Computed values

MgZrN2 [I41/amd] was studied in r2SCAN, where its density equals 5.21 g/cm³, its energy above competing phases equals -112 meV/atom and its cohesive energy equals 5.85 eV/atom.
Within r²SCAN+rVV10, Tb2TcIn [Fm-3m] is found to have a density of 9.62 g/cm³, an energy above competing phases of 196 meV/atom and a states at Fermi level of 0.52 per eV per atom.
Li8BaCd [R3m] was studied in r²SCAN+rVV10, where its density equals 2.00 g/cm³, its cohesive energy equals 1.68 eV/atom and its states at Fermi level equals 0.572 per eV per atom.
Within r2SCAN, NaZrS2 [R-3m] is found to have a density of 3.74 g/cm³, an energy above competing phases of 9 meV/atom, a cohesive energy of 4.91 eV/atom and a states at Fermi level of 0.37 per eV per atom.
Experiment gives AgI (iodyrite, hexagonal, P63mc) a density of 5.69 g/cm³ (specific gravity). Within r²SCAN+D4, silver iodide [R3m] is found to have a density of 6.06 g/cm³ and an energy above competing phases of 34 meV/atom.
LiSrNi4P4 [P4/mmm] was studied in r2SCAN, where its density equals 5.09 g/cm³, its energy above competing phases equals 12 meV/atom, its cohesive energy equals 4.30 eV/atom and its states at Fermi level equals 0.58 per eV per atom.
Li2PdSb [P63/mmc] was studied in r2SCAN, where its density equals 5.30 g/cm³, its energy above competing phases equals 94 meV/atom, its cohesive energy equals 3.05 eV/atom and its states at Fermi level equals 0.50 per eV per atom.
LuZnPO [R-3m] was studied in r2SCAN, where its density equals 7.58 g/cm³, its energy above competing phases equals -6 meV/atom and its cohesive energy equals 5.04 eV/atom.
Within r²SCAN+U, BaNiF5 [C2/m] is found to have a density of 5.08 g/cm³ and an energy above competing phases of 17 meV/atom.
Within r²SCAN+rVV10, HfGeAs2Te6 [Cm] (spin polarization neglected) is found to have a density of 6.48 g/cm³ and a cohesive energy of 3.47 eV/atom.
Within r²SCAN+rVV10, SrIn2 [P63/mmc] is found to have a density of 6.02 g/cm³, an energy above competing phases of -102 meV/atom, a cohesive energy of 3.04 eV/atom and a states at Fermi level of 0.10 per eV per atom.
Within r2SCAN, TiGePo [P4/nmm] is found to have a density of 7.82 g/cm³, a cohesive energy of 4.05 eV/atom and a states at Fermi level of 0.32 per eV per atom.
Within r2SCAN, AuCdSn [F-43m] is found to have a density of 10.11 g/cm³, an energy above competing phases of -43 meV/atom, a cohesive energy of 2.78 eV/atom and a states at Fermi level of 0.29 per eV per atom.
Hf6Be16B7 [Fm-3m] was studied in r2SCAN, where its density equals 7.63 g/cm³, its energy above competing phases equals 451 meV/atom, its cohesive energy equals 5.00 eV/atom and its states at Fermi level equals 0.20 per eV per atom.
In experiments on ZnCl2 (phase not stated), the cohesive energy is 789.14 kJ/mol (enthalpy of atomisation at 298.15 K). In experiments on ZnCl2 (tetragonal), the density is 2.91 g/cm³ (298 K). zinc chloride [R-3m] was studied in r²SCAN+rVV10, where its density equals 3.60 g/cm³, its energy above competing phases equals 16 meV/atom and its cohesive energy equals 2.84 eV/atom.
Within r2SCAN, LiZnI6Br [P1] is found to have a density of 4.22 g/cm³ and a cohesive energy of 1.89 eV/atom.
Sc4O4(OH)3F [Pm] was studied in r2SCAN, where its density equals 2.86 g/cm³, its energy above competing phases equals 31 meV/atom and its cohesive energy equals 5.96 eV/atom.
LiAcBi2Te [P4/nmm] was studied in LDA, where its density equals 8.92 g/cm³ and its states at Fermi level equals 0.41 per eV per atom.
Within r2SCAN, ScMo3C3 [Pm-3m] is found to have a density of 7.51 g/cm³, an energy above competing phases of 130 meV/atom, a cohesive energy of 6.46 eV/atom and a states at Fermi level of 0.38 per eV per atom.
Within r2SCAN, cesium lead carbonate fluoride [P-6m2] is found to have a density of 5.50 g/cm³, an energy above competing phases of -35 meV/atom and a cohesive energy of 4.86 eV/atom.
Experiment gives NaFeO2 (phase not stated) a density of 4.05 g/cm³. alpha-sodium ferrite was studied in r2SCAN, where its density equals 4.37 g/cm³ and its cohesive energy equals 4.60 eV/atom.
Ba2Tl3Ga [P3m1] was studied in r2SCAN, where its density equals 8.07 g/cm³, its energy above competing phases equals 43 meV/atom, its cohesive energy equals 2.68 eV/atom and its states at Fermi level equals 0.09 per eV per atom.
Within r²SCAN+U+rVV10, TlCrO3 [R3c] is found to have a density of 9.10 g/cm³ and an energy above competing phases of 19 meV/atom.
RbKNa2Br4 [R-3m] was studied in r²SCAN+rVV10, where its density equals 3.27 g/cm³, its energy above competing phases equals 21 meV/atom and its cohesive energy equals 3.11 eV/atom.
Rb3Nb3O6(BO3)2 [P31m] was studied in r2SCAN, where its density equals 4.56 g/cm³, its energy above competing phases equals -17 meV/atom and its cohesive energy equals 6.11 eV/atom.
Measurements on ZrTiO4 (orthorhombic, Pbcn) find a density of 5.15 g/cm³ (theoretical density from unit cell). Within r2SCAN, ZrTiO4 [Pnc2] is found to have a density of 4.95 g/cm³, an energy above competing phases of 35 meV/atom and a cohesive energy of 7.12 eV/atom.
Experimentally, As2Te3 (C2/m) has a density of 6 g/cm³ (300 K). Within r²SCAN+D4, beta-As2Te3 [R-3m] is found to have a density of 6.20 g/cm³ and an energy above competing phases of 19 meV/atom.
BaRhH2 [Cmcm] was studied in r²SCAN+rVV10, where its density equals 6.06 g/cm³, its energy above competing phases equals 99 meV/atom, its cohesive energy equals 3.63 eV/atom and its states at Fermi level equals 0.23 per eV per atom.
Ta3AsSe3 [P63/m] was studied in PBEsol, where its density equals 9.71 g/cm³ and its states at Fermi level equals 0.34 per eV per atom.
MgAg2Sb [Cmcm] was studied in r2SCAN, where its density equals 7.27 g/cm³, its cohesive energy equals 2.67 eV/atom and its states at Fermi level equals 0.286 per eV per atom.
La2Cu [C2/m] was studied in PBEsol, where its density equals 6.77 g/cm³ and its states at Fermi level equals 1.22 per eV per atom.
Sr(BrO3)2 [Fdd2] was studied in r²SCAN+rVV10, where its density equals 4.00 g/cm³, its energy above competing phases equals 77 meV/atom and its cohesive energy equals 3.22 eV/atom.